According to r2SCAN, L12 NdPt3 has a CIE L* of 81, a colour parameter a* of -6, a b* value of -3 and a C* of 7.